First-principles data

According to r²SCAN+rVV10, Na4Y3NpTe8 in R-3m, no. 166 has a V/N of 31.5 Å³/atom.
According to DFT (r2SCAN), Lu2Co12P7 in P-6, no. 174 has a V/N of 11.6 Å³/atom.